DFT results

Task: estimate the r²SCAN+rVV10 result for the 119Sn Mössbauer parameters of ZrSnSe4 in Imm2.
Answer: Sn IS vs. CaSnO3 or SnO2 3.30 mm/s, Sn Mössbauer ΔEQ 1.26 mm/s, Vzz(Sn) -14.7 ×10²¹ V/m² and (Vxx − Vyy)/Vzz at the Sn site 0.45

Task: estimate the r²SCAN+rVV10 result for Yb(OH)2Cl in Pnma.
Answer: ρ 5.95 g/cm3

Q: What does r²SCAN give for TiVCo in Cmcm?
A: The Re εr at 633 nm wavelength is 4.7 and the imaginary dielectric function ε2(633 nm) is 29.

Q: What does r²SCAN+rVV10 give for NpSb2 in Cmce?
A: The volume per atom is 28.2 Å^3/atom.